The (001) surface of CrB-type CaSi (Cmcm) (15.6 Å film) was studied in PET-MAD-S 1.6 (machine-learned potential), where its E$_{surf}$ equals 0.9 J m-2. Within PET-OMat-S (machine-learned potential), the (100) facet of vanadium dioxide(R) (t$_{film}$ = 9.1 Å) is found to have an E$_{surf}$ of 1.0 J m-2.